Simulation summary

* Ti2P2O9 (P2_1/c), +1.6% uniaxial strain along [010], other dimensions held: DFT-PBEsol (remark: doubtful) electron band mass 4.76 m₀
* ZnSiO3 (Amm2): DFT (r2SCAN) electron band mass 0.43 m₀